Computed values

formula; space group; method; result
TaNbO5; Pm; PBEsol; calculated E_g 1.9 eV
MgZnO2; P3m1; PBEsol; "volumetric mass density 5.292 g/cm³; mean nearest-neighbour distance 2.112 Å; length of lattice vector a 3.004 Å; lattice parameter c 14.66 Å"
CdInAlO4; Imma; SevenNet-l3i5 (machine-learned potential); bulk modulus 147 GPa
LaYTaNbO8; P2; r²SCAN; calculated direct gap E_g,dir 4.228 eV